Computed values

| Crystal | Symmetry | Theory | Remark | Magnetic moment per atom [μB per atom] |
|---|---|---|---|---|
| Dy5Mg2 | I4/mmm, no. 139 | PBEsol | 4f moments left out | 0.00 |